Simulation summary

When orthorhombic AlHgSr [Imm2] is calculated with DFT-r2SCAN, the Sr 4d PDOS at EF (states/eV/Sr atom) is 0.55, the Hg 5d PDOS at EF (states/eV/Hg atom) is 0.015 and the Al 3p PDOS at EF (states/eV/Al atom) is 0.32.
We ran r²SCAN+rVV10 on tetragonal Bi2PtLa [P4/nmm] and found that its La 5d PDOS at EF (states/eV/La atom) is 0.67, its La 4f PDOS at EF (states/eV/La atom) is 0.14, its Pt 5d PDOS at EF (states/eV/Pt atom) is 0.61, its Bi 6s PDOS at EF (states/eV/Bi atom) is 0.024 and its Bi 6p PDOS at EF (states/eV/Bi atom) is 0.63.
When orthorhombic CrTaB [Pnma] is calculated with DFT-r2SCAN, the Ta 5d PDOS at EF (states/eV/Ta atom) is 0.37, the Cr 3d PDOS at EF (states/eV/Cr atom) is 0.63 and the B 2p PDOS at EF (states/eV/B atom) is 0.057.
We ran DFT-r2SCAN on rhombohedral Mg2B [R-3m] and found that its B 2p PDOS at EF (states/eV/B atom) is 0.22.
We ran r²SCAN+U on triclinic Li4V2H3P4O16 [P1] and found that its V 3d PDOS at EF (states/eV/V atom) is 3.81, its H 1s PDOS at EF (states/eV/H atom) is 0.002, its P 3p PDOS at EF (states/eV/P atom) is 0.026 and its O 2p PDOS at EF (states/eV/O atom) is 0.061.
When SrIrAl2 [Cmcm] is calculated with DFT-r2SCAN, the Sr 4d PDOS at EF (states/eV/Sr atom) is 0.34, the Ir 5d PDOS at EF (states/eV/Ir atom) is 0.33 and the Al 3p PDOS at EF (states/eV/Al atom) is 0.38.
We ran DFT-r2SCAN on LiAc2Pt4Si3 [P-4m2] and found that its Ac 6d PDOS at EF (states/eV/Ac atom) is 0.68, its Ac 5f PDOS at EF (states/eV/Ac atom) is 0.11, its Pt 5d PDOS at EF (states/eV/Pt atom) is 0.31 and its Si 3p PDOS at EF (states/eV/Si atom) is 0.45.
We ran r²SCAN+rVV10 on rhombohedral La8P3OS4 [R-3m] and found that its La 5d PDOS at EF (states/eV/La atom) is 0.55, its La 4f PDOS at EF (states/eV/La atom) is 0.10, its P 3p PDOS at EF (states/eV/P atom) is 0.070, its O 2p PDOS at EF (states/eV/O atom) is 0.037 and its S 3p PDOS at EF (states/eV/S atom) is 0.055.